Simulation summary

With HISS, we obtain for Al-site Zn near the a-Al2O3/a-InGaZn4O7 interface (site in the amorphous Al2O3 film, 5.1 Å off interface 2, CN = 5 (O)) (remark: one site in one model; shallow levels aren't counted; includes a wider rearrangement of the stack) a stable charge state at the a-InGaZn4O7 VBM of 1 e and a stable charge q with the Fermi energy at the amorphous InGaZn4O7 conduction-band edge of -1 e.